short-circuited capacitor of wurtzite Al₀.₆₇Sc₀.₃₃N (0001) between a W(110) bottom electrode and an Al(111) top electrode, 8 cation planes thick, ordered alloy with zigzag chains of the rarer cation, bcc W and fcc Al strained to fit the film, abrupt single-domain model, polarized toward the top interface, at the interface that the polarization points away from
functional: r2SCAN+rVV10
remark: not checked against measurements
area-normalised count of contacts from film scandium to electrode tungsten: 15.7 per nm²
d_min(Sc_film–W_electrode): 2.70 angstrom
average Sc–W contact length (Sc in the film, W in the electrode): 3.30 angstrom